When the He_i defect in Na3CrO4 (space group Pmn2_1) is calculated with DFT-r2SCAN (remark: in a cell of 16 atoms), the single-atom helium binding energy in the host is -0.26 eV and the effective volume of one added helium atom is 3.1 Å3. We ran DFT-r2SCAN on the He_i defect in AcW4Mo2N9 (space group Cmcm) and found that its single-atom helium binding energy in the host is -0.31 eV, its effective volume of one added helium atom is 0.9 Å3 and its net spin moment change of the simulation cell after inserting one helium atom is 0.00 Bohr magnetons. When the He_i defect in K2HfO3 (space group Cmcm) is calculated with DFT-r2SCAN (remark: in a cell of 12 atoms), the single-atom helium binding energy in the host is -0.34 eV and the effective volume of one added helium atom is 13.6 Å3. We ran DFT-r2SCAN on the He_i defect in Si2ON2 (disilicon dinitride oxide) (space group Cmc2_1) and found that its single-atom helium binding energy in the host is -0.33 eV, its effective volume of one added helium atom is 3.4 Å3 and its net spin moment change of the simulation cell after inserting one helium atom is 0.00 Bohr magnetons. When interstitial He in NaTa7Sn2C6 (space group R3m) is calculated with DFT (LDA), the single-atom helium binding energy in the host is -0.72 eV, the effective volume of one added helium atom is 2.4 Å3 and the net spin moment change of the simulation cell after inserting one helium atom is 0.00 Bohr magnetons. When the He_i defect in BaHfN2 (space group P4/nmm) is calculated with DFT-r2SCAN, the single-atom helium binding energy in the host is -0.79 eV, the effective volume of one added helium atom is 3.5 Å3 and the net spin moment change of the simulation cell after inserting one helium atom is 0.00 Bohr magnetons. When interstitial He in Zr5Sn3C (space group P63/mcm) is calculated with DFT-r2SCAN (remark: in a cell of 18 atoms), the single-atom helium binding energy in the host is -2.73 eV and the effective volume of one added helium atom is 7.2 Å3. When the He_i defect in SrW4Re2N9 (space group Amm2) is calculated with DFT-r2SCAN, the single-atom helium binding energy in the host is -0.24 eV, the effective volume of one added helium atom is 1.4 Å3 and the net spin moment change of the simulation cell after inserting one helium atom is 0.00 Bohr magnetons.